Relaxed structures from a DFT study of P substituting for Si at the coincidence interface of C54 TiSi2(001) with N-terminated TiN(111)

They can include metastable forms and reference structures, such as a clean host or a free molecule. Learned potentials proposed many of the starting structures, and made any amorphous part.

A periodic cell (N76PSi79Ti97), relaxed in r2SCAN with the first 59 atoms held:
253
Lattice="11.873 4.1324 0 2.3153 12.3972 0 0.3063 0.0938 21.0042" pbc="T T T"
Ti 1.578 0.713 17.341
Ti 7.681 5.336 17.333
Ti 9.275 7.725 17.336
Ti 6.421 7.929 17.324
Ti 3.5 8.15 17.324
Ti 5.175 10.5 17.3
Ti 6.746 12.921 17.267
Ti 6.043 2.951 17.36
Ti 3.167 3.127 17.389
Ti 10.599 5.1 17.385
Ti 4.798 5.538 17.368
Ti 1.856 5.755 17.435
Ti 12.162 7.48 17.368
Ti 10.864 10.109 17.398
Ti 7.993 10.312 17.367
Ti 2.295 10.737 17.427
Ti 12.488 12.507 17.434
Ti 9.603 12.75 17.401
Ti 11.27 15.127 17.386
N 4.554 2.164 18.408
N 10.671 6.753 18.432
N 7.794 7.007 18.414
N 2.052 7.411 18.446
N 1.678 2.338 18.463
N 6.182 4.607 18.523
N 6.521 9.55 18.486
N 5.36 12.186 18.52
N 9.073 4.479 18.644
N 9.327 9.389 18.632
N 3.772 9.729 18.599
N 10.901 11.841 18.568
N 8.017 12.063 18.587
N 9.78 14.42 18.577
N 14.333 16.489 18.624
N 12.162 9.112 18.674
N 12.675 14.261 18.685
N 3.288 4.793 19.037
N 4.884 7.175 19.005
Ti 4.228 11.303 19.947
Si 6.691 12.444 19.869
Si 4.202 8.616 19.964
Ti 9.151 11.1 19.983
Si 9.044 5.598 20.117
Ti 6.818 7.095 20.14
Ti 11.35 15.359 20.13
Si 1.913 1.937 20.195
Ti 4.386 2.995 20.168
Si 6.701 4.378 20.225
Si 4.327 5.831 20.167
Ti 11.506 7.205 20.189
Si 9.211 8.439 20.199
Si 6.61 9.917 20.213
Si 9.079 14.273 20.209
Si 11.72 4.642 20.271
Ti 1.909 7.104 20.342
Si 11.635 9.757 20.302
Si 11.436 12.152 20.262
Si 13.279 13.705 20.264
Si 2.072 4.324 20.4
Ti 2.793 9.064 1.196
Si 7.556 11.82 1.217
Ti 5.24 13.252 1.174
Ti 9.978 4.945 1.288
Ti 5.227 4.985 1.306
Si 5.194 7.705 1.302
Ti 7.588 9.058 1.25
Si 9.975 10.436 1.341
Si 5.207 10.572 1.267
Si 2.756 11.778 1.277
Ti 9.94 13.199 1.273
Si 12.349 14.678 1.334
Si 0.556 2.259 1.414
Si 5.274 2.251 1.405
Si 7.548 3.546 1.372
Si 2.883 3.583 1.404
Si 2.925 6.321 1.362
Si 7.683 6.352 1.368
Si 9.941 7.646 1.383
Ti 12.395 9.085 1.461
Si 12.283 11.763 1.502
Si 2.812 7.706 3.429
Ti 5.224 9.113 3.393
Si 2.88 10.486 3.414
Si 7.645 10.489 3.352
Si 5.148 11.865 3.361
Ti 0.493 0.801 3.455
Si 2.9 2.205 3.457
Si 5.16 3.559 3.513
Si 9.901 3.559 3.487
Ti 7.588 4.948 3.518
Ti 2.856 4.972 3.519
Si 10.017 6.347 3.486
Si 5.269 6.386 3.47
Si 7.599 7.669 3.459
Si 12.319 7.663 3.541
Ti 10.003 9.068 3.484
Si 9.961 11.797 3.482
Ti 7.557 13.205 3.466
Ti 12.313 13.254 3.485
Si 9.95 14.62 3.5
Si 12.407 10.503 3.575
Si 6.459 8.433 5.521
Si 1.825 8.606 5.515
Si 4.027 9.807 5.527
Si 8.779 9.808 5.532
Ti 6.429 11.205 5.462
Si 4.087 12.548 5.543
Si 3.953 1.477 5.626
Si 11.074 5.426 5.553
Si 1.602 5.514 5.644
Si 6.317 5.59 5.638
Ti 4.032 7.103 5.637
Si 11.25 8.579 5.624
Si 8.816 12.55 5.597
Ti 13.512 15.278 5.619
Ti 1.619 2.848 5.661
Ti 6.353 2.885 5.72
Si 3.994 4.295 5.722
Si 8.8 4.252 5.654
Ti 8.822 6.987 5.68
Ti 11.188 11.124 5.729
Si 11.111 13.876 5.661
P 11.181 6.961 7.22
Si 1.696 7.25 7.449
Si 6.323 9.839 7.535
Si 8.379 8.577 7.602
Ti 6.363 7.058 7.712
Ti 8.749 11.075 7.723
Ti 4.016 11.215 7.66
Si 4.593 2.866 7.795
Si 2.133 4.013 7.835
Si 11.203 4.107 7.785
Si 3.802 5.946 7.815
Si 6.427 12.255 7.818
Si 11.051 12.594 7.783
Si 8.828 13.752 7.828
Ti 11.092 15.244 7.842
Si 6.554 4.434 7.903
Si 8.687 5.499 7.874
Si 4.315 8.616 7.862
Si 13.437 14.011 7.871
Si 2.26 1.454 7.965
Si 11.459 10.216 8.306
Si 8.152 7.044 9.547
Si 9.638 9.264 9.505
Si 3.251 9.765 9.576
Ti 1.913 5.793 9.815
Si 7.428 10.852 9.836
Ti 12.112 7.602 9.889
Si 5.774 8.198 9.859
Si 3.903 12.3 9.935
Ti 12.566 12.541 9.908
Ti 6.1 2.899 10.009
Ti 3.182 3.035 9.982
Ti 10.463 5.071 9.992
Ti 4.979 5.53 10.004
Ti 9.683 12.628 9.998
Si 11.32 15.118 10.286
N 6.551 9.56 10.775
N 12.021 4.191 11.027
N 3.35 4.827 11.014
N 4.587 2.204 11.132
N 1.665 2.475 11.133
N 10.711 6.734 11.076
N 5.006 7.234 11.123
N 2.008 7.412 11.09
N 12.335 9.132 11.111
N 8.103 11.909 11.107
N 9.114 4.271 11.212
N 6.229 4.562 11.171
N 7.853 6.976 11.238
N 9.406 9.378 11.224
N 11.03 11.81 11.179
N 5.144 12.206 11.177
N 12.546 14.186 11.212
N 9.835 14.376 11.162
N 3.605 9.79 11.271
Ti 3.072 1.495 12.313
Ti 12.137 5.858 12.339
Ti 9.26 6.031 12.344
Ti 3.363 6.504 12.264
Ti 10.833 8.393 12.304
Ti 2.099 9.033 12.344
Ti 12.344 10.795 12.296
Ti 6.566 11.315 12.333
Ti 8.203 13.644 12.331
Ti 7.538 3.677 12.415
Ti 4.671 3.906 12.401
Ti 1.874 4.131 12.351
Ti 6.348 6.214 12.39
Ti 7.932 8.647 12.36
Ti 4.985 8.861 12.4
Ti 9.549 11.023 12.379
Ti 3.717 11.469 12.431
Ti 11.099 13.41 12.485
Ti 12.832 15.794 12.468
N 1.568 0.761 13.632
N 6.057 2.921 13.622
N 3.175 3.151 13.626
N 10.603 5.099 13.616
N 7.715 5.309 13.637
N 4.788 5.551 13.611
N 1.913 5.773 13.611
N 12.198 7.513 13.601
N 9.306 7.709 13.599
N 6.412 7.923 13.593
N 3.513 8.129 13.602
N 10.905 10.086 13.631
N 8.004 10.314 13.577
N 5.135 10.526 13.604
N 12.505 12.469 13.644
N 9.61 12.702 13.641
N 6.736 12.932 13.599
N 2.262 10.709 13.665
N 11.278 15.103 13.677
Ti 4.556 2.22 14.844
Ti 7.773 6.976 14.839
Ti 4.92 7.186 14.84
Ti 6.52 9.582 14.849
Ti 8.143 11.957 14.831
Ti 5.242 12.186 14.832
Ti 1.672 2.435 14.874
Ti 11.93 4.154 14.917
Ti 9.078 4.372 14.884
Ti 6.177 4.586 14.918
Ti 3.306 4.823 14.892
Ti 10.672 6.757 14.867
Ti 2.031 7.397 14.911
Ti 12.286 9.16 14.875
Ti 9.403 9.384 14.854
Ti 3.635 9.819 14.866
Ti 11.02 11.766 14.937
Ti 12.657 14.154 14.916
Ti 9.768 14.382 14.891
N 3.058 1.488 16.077
N 7.574 3.647 16.125
N 4.665 3.877 16.126
N 1.798 4.099 16.132
N 12.068 5.821 16.114
N 9.187 6.045 16.118
N 6.274 6.25 16.113
N 3.403 6.466 16.146
N 10.788 8.454 16.107
N 7.893 8.649 16.078
N 5.023 8.842 16.074
N 9.499 11.053 16.145
N 6.641 11.248 16.051
N 3.769 11.459 16.127
N 8.257 13.667 16.081
N 2.136 9.071 16.153
N 12.398 10.823 16.165
N 11.13 13.446 16.159
N 12.772 15.818 16.156

A periodic cell (N76PSi79Ti97), relaxed in r2SCAN with the first 59 atoms held:
253
Lattice="11.873 4.1324 0 2.3153 12.3972 0 0.3063 0.0938 21.0042" pbc="T T T"
Ti 1.578 0.713 17.341
Ti 7.681 5.336 17.333
Ti 9.275 7.725 17.336
Ti 6.421 7.929 17.324
Ti 3.5 8.15 17.324
Ti 5.175 10.5 17.3
Ti 6.746 12.921 17.267
Ti 6.043 2.951 17.36
Ti 3.167 3.127 17.389
Ti 10.599 5.1 17.385
Ti 4.798 5.538 17.368
Ti 1.856 5.755 17.435
Ti 12.162 7.48 17.368
Ti 10.864 10.109 17.398
Ti 7.993 10.312 17.367
Ti 2.295 10.737 17.427
Ti 12.488 12.507 17.434
Ti 9.603 12.75 17.401
Ti 11.27 15.127 17.386
N 4.554 2.164 18.408
N 10.671 6.753 18.432
N 7.794 7.007 18.414
N 2.052 7.411 18.446
N 1.678 2.338 18.463
N 6.182 4.607 18.523
N 6.521 9.55 18.486
N 5.36 12.186 18.52
N 9.073 4.479 18.644
N 9.327 9.389 18.632
N 3.772 9.729 18.599
N 10.901 11.841 18.568
N 8.017 12.063 18.587
N 9.78 14.42 18.577
N 14.333 16.489 18.624
N 12.162 9.112 18.674
N 12.675 14.261 18.685
N 3.288 4.793 19.037
N 4.884 7.175 19.005
Ti 4.228 11.303 19.947
Si 6.691 12.444 19.869
Si 4.202 8.616 19.964
Ti 9.151 11.1 19.983
Si 9.044 5.598 20.117
Ti 6.818 7.095 20.14
Ti 11.35 15.359 20.13
Si 1.913 1.937 20.195
Ti 4.386 2.995 20.168
Si 6.701 4.378 20.225
Si 4.327 5.831 20.167
Ti 11.506 7.205 20.189
Si 9.211 8.439 20.199
Si 6.61 9.917 20.213
Si 9.079 14.273 20.209
Si 11.72 4.642 20.271
Ti 1.909 7.104 20.342
Si 11.635 9.757 20.302
Si 11.436 12.152 20.262
Si 13.279 13.705 20.264
Si 2.072 4.324 20.4
Ti 2.774 9.031 1.184
Ti 7.571 9.027 1.249
Si 7.544 11.784 1.225
Ti 5.224 13.218 1.176
Ti 5.211 4.945 1.294
Ti 9.964 4.915 1.29
Si 5.178 7.672 1.274
Si 5.196 10.546 1.26
Si 2.748 11.758 1.261
Ti 9.924 13.163 1.276
Si 12.326 14.651 1.333
Si 0.544 2.235 1.419
Si 5.263 2.203 1.4
Si 2.867 3.544 1.401
Si 7.532 3.509 1.368
Si 2.905 6.278 1.351
Si 7.673 6.323 1.367
Si 9.928 7.615 1.393
Si 9.962 10.393 1.352
Ti 12.378 9.05 1.462
Si 12.262 11.714 1.5
Ti 0.484 0.76 3.448
Si 5.269 6.34 3.428
Si 2.784 7.674 3.398
Ti 5.211 9.07 3.354
Si 2.832 10.448 3.375
Si 7.623 10.446 3.365
Si 5.139 11.82 3.364
Si 2.89 2.154 3.457
Si 5.167 3.512 3.497
Si 9.895 3.522 3.491
Ti 2.835 4.925 3.506
Ti 7.585 4.909 3.511
Si 9.997 6.301 3.5
Si 7.576 7.633 3.465
Ti 9.972 9.023 3.512
Si 9.936 11.747 3.496
Ti 7.543 13.162 3.474
Ti 12.277 13.213 3.468
Si 9.939 14.578 3.496
Si 12.289 7.63 3.554
Si 12.366 10.451 3.581
Si 3.997 9.779 5.428
Ti 3.966 6.932 5.539
Si 6.387 8.383 5.52
Si 1.754 8.518 5.477
Ti 6.391 11.12 5.478
Si 4.054 12.477 5.544
Si 3.933 1.416 5.65
Ti 1.607 2.76 5.641
Si 8.793 4.206 5.646
Si 1.562 5.418 5.64
Si 11.112 5.406 5.571
Si 6.284 5.532 5.609
Si 8.723 9.752 5.574
Si 8.785 12.49 5.619
Ti 13.495 15.198 5.623
Ti 6.361 2.83 5.712
Si 3.99 4.169 5.657
Ti 8.789 6.947 5.689
Si 11.168 8.443 5.679
Ti 11.169 11.053 5.748
Si 11.086 13.818 5.662
Si 1.747 7.194 7.45
Si 4.089 8.492 7.429
Si 11.123 6.809 7.497
Si 6.232 9.727 7.639
Si 3.715 5.629 7.735
Ti 6.246 7.018 7.703
Si 8.322 8.507 7.666
Ti 4.009 11.125 7.656
Si 4.635 2.942 7.805
Si 11.249 4.09 7.756
Si 8.763 5.49 7.843
Ti 8.68 11.037 7.772
Si 6.402 12.174 7.81
Si 11.016 12.552 7.789
Si 8.796 13.73 7.835
Ti 11.117 15.215 7.823
Si 2.334 1.464 7.903
Si 1.698 3.941 7.876
Si 6.604 4.413 7.886
Si 13.544 13.925 7.927
Si 11.458 10.193 8.302
Si 8.039 6.969 9.544
Si 9.64 9.243 9.51
P 5.092 7.967 9.556
Si 3.609 9.713 9.596
Ti 1.873 5.783 9.821
Ti 10.48 5.116 9.95
Si 3.929 12.329 9.925
Ti 12.529 12.525 9.938
Ti 6.098 2.897 10.015
Ti 3.159 3.052 9.96
Ti 4.936 5.49 9.961
Ti 12.079 7.6 9.964
Si 7.463 10.791 9.973
Ti 9.669 12.647 10.006
Si 11.334 15.135 10.275
N 12.034 4.216 11.011
N 3.323 4.826 11.022
N 4.574 2.22 11.124
N 1.655 2.487 11.144
N 10.691 6.744 11.126
N 4.95 7.2 11.117
N 2.008 7.426 11.08
N 12.323 9.154 11.147
N 6.638 9.735 11.122
N 8.139 11.966 11.148
N 9.119 4.287 11.196
N 6.216 4.567 11.157
N 7.832 7.001 11.233
N 9.421 9.396 11.227
N 11.029 11.825 11.179
N 5.155 12.241 11.188
N 12.555 14.192 11.2
N 9.841 14.392 11.163
N 3.609 9.833 11.304
Ti 3.073 1.529 12.319
Ti 9.249 6.037 12.337
Ti 6.324 6.231 12.35
Ti 3.345 6.511 12.283
Ti 10.819 8.412 12.344
Ti 7.912 8.688 12.338
Ti 5.069 8.902 12.333
Ti 2.114 9.046 12.338
Ti 12.348 10.81 12.316
Ti 8.204 13.68 12.347
Ti 7.536 3.694 12.405
Ti 4.661 3.92 12.396
Ti 1.864 4.136 12.361
Ti 12.129 5.865 12.354
Ti 9.568 11.05 12.396
Ti 6.583 11.354 12.364
Ti 3.727 11.501 12.433
Ti 11.105 13.433 12.489
Ti 12.835 15.807 12.451
N 1.569 0.776 13.641
N 6.06 2.946 13.625
N 3.174 3.167 13.636
N 10.597 5.107 13.614
N 7.702 5.328 13.624
N 4.786 5.563 13.605
N 1.909 5.781 13.625
N 12.197 7.52 13.619
N 9.306 7.713 13.608
N 6.415 7.935 13.581
N 3.525 8.142 13.586
N 10.908 10.098 13.649
N 8.025 10.335 13.607
N 5.143 10.54 13.602
N 12.513 12.486 13.645
N 9.618 12.723 13.649
N 6.746 12.971 13.624
N 2.267 10.723 13.659
N 11.281 15.12 13.67
Ti 4.562 2.238 14.848
Ti 7.776 6.987 14.837
Ti 4.917 7.2 14.83
Ti 5.249 12.204 14.841
Ti 1.675 2.441 14.881
Ti 11.929 4.16 14.916
Ti 9.078 4.38 14.879
Ti 6.179 4.602 14.914
Ti 3.308 4.835 14.891
Ti 10.672 6.761 14.873
Ti 2.03 7.407 14.917
Ti 12.291 9.17 14.883
Ti 9.411 9.388 14.877
Ti 6.522 9.595 14.85
Ti 3.639 9.82 14.855
Ti 11.025 11.775 14.94
Ti 8.156 11.985 14.855
Ti 12.661 14.166 14.914
Ti 9.774 14.396 14.889
N 3.06 1.496 16.083
N 7.574 3.655 16.124
N 4.667 3.89 16.131
N 1.8 4.104 16.137
N 12.071 5.821 16.117
N 9.185 6.047 16.118
N 6.273 6.258 16.109
N 3.405 6.473 16.144
N 10.791 8.454 16.113
N 7.894 8.654 16.081
N 5.024 8.848 16.071
N 9.502 11.059 16.148
N 6.644 11.255 16.054
N 3.771 11.462 16.122
N 8.261 13.68 16.088
N 2.139 9.078 16.151
N 12.398 10.829 16.17
N 11.133 13.453 16.158
N 12.772 15.823 16.156

A periodic cell (N76PSi79Ti97), relaxed in r2SCAN with the first 59 atoms held:
253
Lattice="11.873 4.1324 0 2.3153 12.3972 0 0.3063 0.0938 21.0042" pbc="T T T"
Ti 1.578 0.713 17.341
Ti 7.681 5.336 17.333
Ti 9.275 7.725 17.336
Ti 6.421 7.929 17.324
Ti 3.5 8.15 17.324
Ti 5.175 10.5 17.3
Ti 6.746 12.921 17.267
Ti 6.043 2.951 17.36
Ti 3.167 3.127 17.389
Ti 10.599 5.1 17.385
Ti 4.798 5.538 17.368
Ti 1.856 5.755 17.435
Ti 12.162 7.48 17.368
Ti 10.864 10.109 17.398
Ti 7.993 10.312 17.367
Ti 2.295 10.737 17.427
Ti 12.488 12.507 17.434
Ti 9.603 12.75 17.401
Ti 11.27 15.127 17.386
N 4.554 2.164 18.408
N 10.671 6.753 18.432
N 7.794 7.007 18.414
N 2.052 7.411 18.446
N 1.678 2.338 18.463
N 6.182 4.607 18.523
N 6.521 9.55 18.486
N 5.36 12.186 18.52
N 9.073 4.479 18.644
N 9.327 9.389 18.632
N 3.772 9.729 18.599
N 10.901 11.841 18.568
N 8.017 12.063 18.587
N 9.78 14.42 18.577
N 14.333 16.489 18.624
N 12.162 9.112 18.674
N 12.675 14.261 18.685
N 3.288 4.793 19.037
N 4.884 7.175 19.005
Ti 4.228 11.303 19.947
Si 6.691 12.444 19.869
Si 4.202 8.616 19.964
Ti 9.151 11.1 19.983
Si 9.044 5.598 20.117
Ti 6.818 7.095 20.14
Ti 11.35 15.359 20.13
Si 1.913 1.937 20.195
Ti 4.386 2.995 20.168
Si 6.701 4.378 20.225
Si 4.327 5.831 20.167
Ti 11.506 7.205 20.189
Si 9.211 8.439 20.199
Si 6.61 9.917 20.213
Si 9.079 14.273 20.209
Si 11.72 4.642 20.271
Ti 1.909 7.104 20.342
Si 11.635 9.757 20.302
Si 11.436 12.152 20.262
Si 13.279 13.705 20.264
Si 2.072 4.324 20.4
Ti 2.79 9.051 1.199
Ti 7.586 9.053 1.248
Si 7.556 11.812 1.218
Ti 5.24 13.244 1.168
Ti 9.976 4.937 1.286
Ti 5.228 4.98 1.306
Si 5.192 7.698 1.304
Si 9.974 10.425 1.341
Si 5.205 10.562 1.263
Si 2.756 11.766 1.271
Ti 9.938 13.191 1.272
Si 12.342 14.668 1.334
Si 5.274 2.236 1.401
Si 0.555 2.261 1.411
Si 7.548 3.537 1.369
Si 2.885 3.58 1.403
Si 2.925 6.315 1.364
Si 7.682 6.347 1.367
Si 9.94 7.639 1.385
Ti 12.394 9.079 1.461
Si 12.281 11.752 1.503
Si 7.658 10.476 3.35
Si 5.15 11.853 3.346
Ti 0.496 0.792 3.439
Si 2.901 2.19 3.447
Si 2.816 7.686 3.446
Ti 5.229 9.105 3.39
Si 2.885 10.466 3.412
Si 5.176 3.547 3.501
Si 9.917 3.554 3.484
Ti 7.596 4.941 3.512
Ti 2.848 4.961 3.521
Si 10.014 6.333 3.484
Si 5.267 6.382 3.478
Si 7.595 7.662 3.459
Si 12.308 7.661 3.547
Ti 9.999 9.056 3.49
Si 9.965 11.784 3.486
Ti 7.559 13.194 3.473
Ti 12.318 13.242 3.483
Si 9.957 14.61 3.49
Si 12.4 10.493 3.577
Ti 6.428 11.19 5.441
Si 6.464 8.425 5.523
Si 1.818 8.593 5.521
Si 4.035 9.792 5.533
Si 4.069 12.525 5.505
Si 3.962 1.5 5.64
Ti 1.644 2.82 5.633
Si 8.821 4.246 5.636
Si 11.134 5.467 5.559
Si 6.33 5.581 5.634
Si 8.785 9.808 5.559
Si 8.838 12.543 5.606
Si 11.111 13.874 5.648
Ti 13.525 15.265 5.608
Ti 6.376 2.877 5.71
Si 4.039 4.273 5.668
Si 1.564 5.467 5.651
Ti 8.826 6.995 5.675
Ti 4.03 7.064 5.675
Si 11.195 8.495 5.658
Ti 11.191 11.11 5.733
Si 1.809 7.222 7.442
Si 11.125 6.858 7.496
Si 8.406 8.555 7.631
Si 6.357 9.811 7.561
Si 11.284 4.163 7.738
Ti 6.362 7.04 7.714
Ti 4.066 11.231 7.655
P 6.416 12.163 7.698
Si 4.663 3.032 7.809
Si 8.792 5.527 7.829
Si 3.784 5.69 7.789
Ti 8.696 11.089 7.752
Si 11.026 12.633 7.769
Si 8.819 13.793 7.838
Ti 11.135 15.263 7.827
Si 2.427 1.557 7.874
Si 1.701 3.997 7.875
Si 6.651 4.436 7.901
Si 4.324 8.602 7.87
Si 13.462 14.016 7.866
Si 11.494 10.348 8.306
Si 9.878 8.976 9.432
Si 8.077 6.96 9.551
Si 3.28 9.783 9.57
Ti 1.884 5.8 9.825
Ti 12.095 7.582 9.949
Si 5.763 8.195 9.868
Si 3.919 12.317 9.933
Ti 12.563 12.543 9.901
Ti 6.102 2.911 10.023
Ti 3.174 3.071 9.958
Ti 10.487 5.099 9.954
Ti 4.981 5.534 9.991
Ti 9.685 12.678 10
Si 7.93 10.474 10.145
Si 11.336 15.138 10.28
N 6.554 9.512 10.85
N 12.029 4.204 11.017
N 3.341 4.836 11.017
N 9.263 9.459 11.043
N 4.577 2.215 11.121
N 1.67 2.472 11.138
N 10.694 6.726 11.127
N 4.995 7.23 11.129
N 2.007 7.424 11.086
N 12.319 9.156 11.126
N 9.121 4.283 11.207
N 6.223 4.568 11.172
N 7.848 6.964 11.25
N 11.03 11.831 11.178
N 8.134 11.917 11.154
N 5.147 12.211 11.18
N 12.552 14.195 11.209
N 9.841 14.395 11.165
N 3.608 9.795 11.271
Ti 3.075 1.509 12.305
Ti 12.134 5.867 12.345
Ti 9.256 6.024 12.342
Ti 3.357 6.51 12.262
Ti 10.812 8.418 12.323
Ti 2.1 9.04 12.344
Ti 12.341 10.808 12.299
Ti 6.551 11.336 12.31
Ti 8.204 13.643 12.326
Ti 7.534 3.679 12.416
Ti 4.663 3.915 12.4
Ti 1.864 4.139 12.35
Ti 6.336 6.206 12.397
Ti 7.903 8.621 12.394
Ti 4.991 8.869 12.401
Ti 9.574 11.048 12.393
Ti 3.714 11.476 12.429
Ti 11.104 13.424 12.487
Ti 12.835 15.803 12.461
N 1.566 0.768 13.632
N 6.055 2.925 13.62
N 3.169 3.156 13.625
N 10.602 5.102 13.618
N 7.712 5.31 13.642
N 4.782 5.552 13.615
N 1.91 5.779 13.613
N 12.184 7.527 13.593
N 9.303 7.709 13.601
N 6.405 7.919 13.604
N 3.511 8.132 13.602
N 10.903 10.089 13.636
N 8.005 10.315 13.572
N 5.137 10.532 13.598
N 12.507 12.478 13.647
N 9.613 12.709 13.644
N 6.733 12.935 13.594
N 2.262 10.715 13.664
N 11.279 15.11 13.677
Ti 4.556 2.221 14.84
Ti 7.779 6.979 14.84
Ti 4.919 7.188 14.84
Ti 8.141 11.955 14.828
Ti 5.239 12.188 14.831
Ti 1.669 2.439 14.875
Ti 11.929 4.156 14.918
Ti 9.078 4.372 14.886
Ti 6.177 4.587 14.923
Ti 3.304 4.825 14.893
Ti 10.666 6.763 14.863
Ti 2.032 7.401 14.915
Ti 12.28 9.17 14.871
Ti 9.4 9.386 14.862
Ti 6.519 9.589 14.851
Ti 3.635 9.822 14.864
Ti 11.02 11.764 14.931
Ti 12.66 14.159 14.917
Ti 9.768 14.383 14.893
N 3.054 1.491 16.074
N 7.574 3.646 16.126
N 4.663 3.877 16.126
N 1.794 4.102 16.131
N 12.066 5.823 16.114
N 9.186 6.045 16.121
N 6.275 6.251 16.113
N 3.404 6.467 16.146
N 10.788 8.455 16.109
N 7.892 8.652 16.079
N 5.022 8.844 16.074
N 9.499 11.055 16.145
N 6.641 11.251 16.051
N 3.77 11.461 16.127
N 8.256 13.668 16.079
N 2.136 9.073 16.154
N 12.397 10.826 16.168
N 11.131 13.446 16.157
N 12.772 15.819 16.157
